Computed values

Cd1 S4 Zn3 in Pm / HSE06 / energy of mixing from CdS and ZnS in the R3m structure 17.58 meV/atom
Cd1 S2 Zn1 in Pm / Stillinger-Weber (force field) / energy of mixing from CdS and ZnS in the R3m structure 15.55 meV/atom
Cd5 S8 Zn3 in Pm / HSE06 / energy of mixing from CdS and ZnS in the R3m structure 16.54 meV/atom